DFT results

| formula | space group | theory | elastic constant (C44) [GPa] | elastic constant (C55) [GPa] | elastic constant (C66) [GPa] |
|---|---|---|---|---|---|
| RbBeP (rubidium beryllium phosphide) | Pnma, no. 62 | r²SCAN+rVV10 | 18.0 | 18.0 | 8.0 |